compound  functional  remark  rate per path of hopping on the terrace (25 °C) [s⁻¹]  rate per path of hopping on the terrace (100 °C) [s⁻¹]  rate per path of hopping on the terrace (250 °C) [s⁻¹]  rate per path of hopping on the terrace (400 °C) [s⁻¹]
Pt monomer at a close-packed step on Cu(100)  transition-state theory on r2SCAN+rVV10  this method missed its lab check on barriers  1.3e-05  0.038  350  55000
a single Rh adatom at a B step (with a triangular microfacet), with Ag in every second site of its edge, of Rh(111)  transition-state theory on r2SCAN+rVV10 with PBEsol's prefactor  this method missed its lab check on barriers; the adatom is metastable, as it's lower once it enters or rearranges the surface; the slab's magnetism may be an artefact; the added element's arrangement is assumed  1.2e+08  8.8e+08  8.2e+09  2.8e+10